DFT results

formula, method, remark, binding energy of the free neutral atom to the sheet (positive if bound) [eV]
S_ad on free-standing ML 2H-MoS2 at 4% tensile biaxial strain, HSE06, not checked against measurements, 1.74
interstitial Cr inside the layer in free-standing monolayer 2H-WSe2, rev-vdW-DF2, the same atoms are lower as another defect; not checked against measurements, 0.42
Cu adatom defect in free-standing monolayer WS2 (2H phase), r²SCAN+rVV10, not checked against measurements, 1.46